Q: What does r²SCAN give for NbMo5Si2 in P-4m2?
A: The volumetric mass density is 8.78 g/cm^3, the E_compound − E_competing phases is 5 meV per atom, the cohesive energy per atom is 5.87 eV per atom and the total density of states (TDOS) at E_F is 0.47 per eV per atom.

Q: What does HSE06 give for Na2O9Si4 in #14?
A: The theoretical min. direct gap is 6.69 eV.

Task: estimate the r²SCAN result for Ga10GeRu12Ta3 in #65.
Answer: magnetization M 0.00 Bohr magnetons per atom

Experimentally, CSi (2H, P63mc) has a band gap of 3.33 eV (indirect).
Q: What does HSE06 give for 9R-CSi?
A: The theoretical E_gap is 3.19 eV.